* BaLaAgS₃ (010) [P2₁/m], 6.4 Å film: BLYP (remark: doubtful: it includes the strain energy of another functional's geometry) surface energy 0.62 J/m2
* ordered PbS₀.₅Te₀.₅ (112̄0) [R3m], 6.4 Å film: HSE06 hybrid DFT calculated smallest direct gap 1.824 eV